We ran r²SCAN+rVV10 on PtOTe (P3m1) and found that its formation energy is -0.33 eV per atom.
We ran PBEsol on Cs4SnPI3 (P-6m2) and found that its volume is 54.0 Å³ per atom.
We ran PBEsol on ordered Sr0.5Ca0.5TiO3 (Cmcm) (+2% isotropic strain within the (001) plane) and found that its energy relative to the unstrained cell is 9.638 meV/atom and its mean in-plane stress, positive in tension is 6.648 GPa.
When CdB2I8 (P-3m1) is calculated with SevenNet-l3i5+D3(BJ) (machine-learned potential) (remark: doubtful: it relaxed to a cell whose proportions differ from the given one's by over 8%), the formation energy is -0.34 eV per atom.